C7H12ClNO6 [P-1] was studied in r2SCAN+rVV10 shifted to the HSE06 gap, where its refractive index n at 39° from [010] (λ = 589 nm) equals 1.53, its refractive index for 589 nm light polarised at an angle of 37° to the a-axis equals 1.82 and its RI at 589 nm (21° from the c axis) equals 1.97.
Cs2Al2Si3O10 [Fdd2] was studied in r²SCAN, where its volume per atom equals 16 A^3/atom.
Au2 Ru1 Y3 [No. 123] was studied in r²SCAN, where its bulk modulus equals 102 GPa.
Within r²SCAN, Ba1 Mg8 Zn4 [No. 139] is found to have an absorption cross section per particle volume (C_abs/V) for a small sphere immersed in water, 400 to 700 nm of 10 μm²/μm³ and an absorption cross section per particle volume (C_abs/V) for a small sphere immersed in water, 700 to 1350 nm of 2.4 μm²/μm³.
C8H12Br2O [No. 2] was studied in r2SCAN+rVV10, where its electron effective mass at 5° from the normal to the ac plane equals 1.6 m_0, its electron effective mass at 6° from [101] equals 3.3 m_0 and its electron effective mass at 10° from [10−1] equals 8.0 m_0.
Cs3CeAc3Te8 [R-3m] was studied in r2SCAN+rVV10, where its volume per atom equals 47 A^3/atom.
Within r2SCAN+rVV10, Ba5 Bi2 O2 [No. 123] is found to have a C11 of 58.4 GPa, a C12 of 45.1 GPa, a C13 of 21.6 GPa, a C33 of 70.3 GPa, a C44 of 17.5 GPa and a C66 of 31.4 GPa.
Cu2 Ga5 Sc5 [No. 12] was studied in r²SCAN, where its ε_2 at 0.5 eV excluding the intraband (Drude) term equals 42, its ε_2 at 0.75 eV excluding the intraband (Drude) term equals 32, its ε_2 at 1 eV excluding the intraband (Drude) term equals 29, its ε_2 at 1.25 eV excluding the intraband (Drude) term equals 28, its ε_2 at 1.5 eV excluding the intraband (Drude) term equals 26 and its ε_2 at 2 eV excluding the intraband (Drude) term equals 22.
Au1 Bi2 Gd1 O6 [No. 10] was studied in r2SCAN shifted to the HSE06 gap, where its refractive index for 589 nm light polarised at an angle of 34° to the a-axis equals 2.34, its n (E ∥ b, λ = 589 nm) equals 2.51 and its RI at 589 nm (25° from the c axis) equals 2.57.
Au3 Mn2 Pd4 [No. 12] was studied in r²SCAN, where its bare plasma frequency ω_pl equals 3.75 eV, its Fermi-surface rms average of v_F equals 5.71 ×10⁵ m/s, its ρ_0 × λ equals 21.9 ×10⁻¹⁶ Ω m², its min. plasma freq. equals 2.98 eV, its largest principal plasma frequency equals 4.54 eV and its ρλ product along the best axis equals 15.3 ×10⁻¹⁶ Ω m².
Within r2SCAN+rVV10, Br8 K1 La1 Pb2 [No. 10] is found to have an electron DOS mass m_de of 1.4 m_0, an effective DOS N_c (T = 300 K) of 4e+19 cm^-3, a splitting between the lowest and second-lowest conduction bands of 0.24 eV, a hole mass of 1.9 m_0, a hole density-of-states effective mass of 2.9 m_0 and a N_v at 300 K of 1.2e+20 cm^-3.
Within r²SCAN, ScMg3Rh4 [R-3m] (remark: metallic, and in good metals electrons carry most of the heat) is found to have a Pugh's ratio B/G of 2.04, a speed of longitudinal sound waves of 5.53 km s⁻¹, a transverse speed of sound of 3.01 km s⁻¹, an average elastic wave velocity v_m of 3.36 km s⁻¹, a Θ_D of 404 K and a theoretical minimum κ_L of 1.0 W/mK.
Within r2SCAN+U shifted to the HSE06 gap, Co1 Cs1 F6 Rh1 [No. 74] is found to have a refractive index along the a axis at 589 nm of 1.69, a n (E ∥ b, λ = 589 nm) of 1.77 and a refractive index at 589 nm for light polarized along c of 1.71.
Within r2SCAN+rVV10 shifted to the HSE06 gap, CsAgH2I4 [I222] is found to have a refractive index extrapolated to infinite wavelength of 1.99, an ε_∞ of 3.96, a real refractive index (589 nm) of 2.07, a long-wavelength birefringence of 0.280, a 589 nm birefringence of 0.331 and a ν_d of 18.
Within r²SCAN, CsNa2PuF6 [R3] is found to have a magnetization M of 0.5 μ_B/atom.
Sr2InGe [P21/m] was studied in r²SCAN, where its C46 equals 3.1 GPa.
Br2 H2 O2 Sr1 Yb1 [No. 156] was studied in r²SCAN, where its bandgap (r2SCAN, SOC not included) equals 0.31 eV.
B2 Co2 Zr1 [No. 11] was studied in r²SCAN, where its avg. Im ε_inter for λ from 800 to 2500 nm equals 41.
As2 S1 Y3 [No. 71] was studied in r²SCAN, where its average net Bader charge per Y atom equals 1.81 e, its average net Bader charge per As atom equals -1.92 e and its average net Bader charge per S atom equals -1.58 e.
Fe1 Mg1 O12 P4 [No. 15] was studied in r2SCAN+U, where its bulk modulus equals 69 GPa.
Within r²SCAN, Au6 Ge4 Sr1 [No. 121] is found to have a bare plasma frequency ω_pl of 3.99 eV, a Fermi-surface rms average of v_F of 7.07 ×10⁵ m/s, a ρ_0 × λ of 23.2 ×10⁻¹⁶ Ω m², a min. plasma freq. of 3.80 eV, a largest principal plasma frequency of 4.08 eV and a ρλ product along the best axis of 22.8 ×10⁻¹⁶ Ω m².
Ag1 Mg1 S4 U1 [No. 74] was studied in r²SCAN, where its electric field gradient V_zz at Ag equals -6.02 ×10²¹ V/m², its asymmetry parameter η of the Ag EFG tensor equals 0.02, its electric field gradient V_zz at Mg equals 0.50 ×10²¹ V/m², its asymmetry parameter η of the Mg EFG tensor equals 0.22, its absolute value of eQV_zz/h at the magnesium nucleus equals 2.39 MHz and its highest Mg NQR frequency equals 0.709 MHz.
LaScZn2Ga2 [P-3m1] was studied in r²SCAN, where its lanthanum 5d occupation number per atom equals 2.3, its barycentre of the filled part of the La 5d band referenced to the Fermi energy equals -1.74 eV, its lanthanum 4f occupation number per atom equals 0.1, its barycentre of the filled part of the La 4f band referenced to the Fermi energy equals -1.47 eV, its scandium 3d occupation number per atom equals 2.0 and its barycentre of the filled part of the Sc 3d band referenced to the Fermi energy equals -1.95 eV.
Within r2SCAN+U, double perovskite Sr2FeIrO6 [C2/m] is found to have a bare plasma frequency ω_pl of 2.52 eV, a Fermi-surface rms average of v_F of 3.62 ×10⁵ m/s, a ρ_0 × λ of 29.4 ×10⁻¹⁶ Ω m², a min. plasma freq. of 2.48 eV, a largest principal plasma frequency of 2.54 eV and a ρλ product along the best axis of 29.2 ×10⁻¹⁶ Ω m².
Within r²SCAN, Nb1 Sn6 V6 [No. 191] is found to have a ΔE_f of -0.1 eV atom⁻¹.
Au6 Pt1 Zn1 [No. 139] was studied in r²SCAN, where its electronic density of states at the Fermi level N(E_F) equals 0.32 per eV per atom.
Within r²SCAN, ordered K0.5Li0.5HgF4 [No. 2] is found to have a potassium 3p occupation number per atom of 6.0, a band center ε_3p − E_VBM of occupied K states of -9.74 eV, a mercury 5d occupation number per atom of 9.5, a band center ε_5d − E_VBM of occupied Hg states of -5.22 eV, a fluorine 2p occupation number per atom of 5.6 and a band center ε_2p − E_VBM of occupied F states of -2.25 eV.
C7H8AuBrN2 [P-1] was studied in r2SCAN+rVV10 shifted to the HSE06 gap, where its direct absorption onset at α = 1 μm⁻¹ equals 4.26 eV, its computed blueshift of the absorption onset from the bandgap equals 0.07 eV, its direct absorption onset at α = 10 μm⁻¹ equals 4.33 eV, its optical absorption coefficient for vertical transitions at a wavelength of 589 nm equals 0.00 per μm and its ideal PCE at 0.5 μm absorber thickness (direct transitions only) equals 0.0 %.
PbGe2I6 [R-3m] was studied in r2SCAN+rVV10, where its electron DOS mass m_de equals 0.56 m_0, its effective DOS N_c (T = 300 K) equals 1e+19 cm^-3, its splitting between the lowest and second-lowest conduction bands equals 0.09 eV, its hole mass equals 2.1 m_0, its hole density-of-states effective mass equals 3.1 m_0 and its N_v at 300 K equals 1.3e+20 cm^-3.
Li2NiRh2O6 [C2/m] was studied in r2SCAN+U, where its average net Bader charge per Li atom equals 0.91 e, its average net Bader charge per Ni atom equals 1.36 e, its average net Bader charge per Rh atom equals 1.52 e and its average net Bader charge per O atom equals -1.04 e.
Within r²SCAN, La6Ru2Sn [C2/m] is found to have an electronic density of states at the Fermi level N(E_F) of 0.78 per eV per atom.
Fe9 Hf1 W2 [No. 166] was studied in r²SCAN, where its magnitude of the Hf spin magnetic moment with spin-orbit coupling equals 0.38 μB and its total spin mag. moment incl. SO coupling equals 20.58 μB per formula unit.